Calculated properties

Calculations on VSnH₃ (Cmcm) with optB88-vdW (remark: doubtful: it includes the strain energy of another functional's geometry) yield a formation energy of 0.25 eV/atom.
With PET-MAD-S 1.6+D3(BJ) (machine-learned potential), we obtain for hafnium nitride chloride (R3̄m) (+1.5% biaxial strain in the (0001) plane) an energy relative to the unstrained cell of 5.966 meV/atom and a mean in-plane stress, positive in tension of 3.651 GPa.
Calculations on Li₂Ag₂OI₂ (I4/mmm) (on the lattice of Na2Li2OI2) with HSE06@PBE yield a calculated band gap of 2.06 eV.
With PBE, we obtain for a 2D slab of GaTeCl a lattice constant a of 4.168 Å, a lattice constant b of 5.941 Å, a mean distance to the nearest neighbour of 2.352 Å and a height between the outermost atoms of 5.329 Å.
With PBEsol, we obtain for CuAlTe2 (P3m1) (+1% biaxial strain in the (0001) plane, other dimensions held) a calculated band gap of 0.00 eV. Experiment gives unstrained CuAlTe2 (I-42d) a band gap of 2.06 eV.
With MACE-MPA-0 (machine-learned potential), we obtain for Al₂In₂P₃Sb (Pm) a formation energy of -0.26 eV/atom.
Calculations on WTaN₂ (Pmm2) (-3% biaxial strain in the (100) plane) with PBE yield a density of states within about 0.2 eV of the Fermi level of 0.400 states/eV per atom, a mean Fermi velocity of 5.510 10⁵ m/s, an energy relative to the unstrained cell of 48.95 meV/atom and a mean in-plane stress, positive in tension of -25.33 GPa.
With MACE-MPA-0 (machine-learned potential), we obtain for Si11C (Pm) (-0.5% biaxial strain in the (001) plane) a volume of 18.6 Å³/atom.
With SevenNet-0 (machine-learned potential), we obtain for MoV3O8 (Cm) (at 6 GPa) a volume of 12.0 Å³/atom.
With SevenNet-0+D3(BJ) (machine-learned potential), we obtain for Mg2Cd3O5 (R3m) a formation energy of -1.67 eV/atom.
With LDA, we obtain for MoW₂S₆ (P3m1) (+1.5% biaxial strain in the (0001) plane) a volume of 17.3 Å³/atom.
Calculations on galena (lead sulfide) (Fm3̄m) (+1.5% biaxial strain in the (001) plane) with GW (G0W0@PBE) yield a calculated band gap of 0.88 eV. Experiment gives unstrained PbS (Fm-3m) a band gap of 0.41 eV (direct).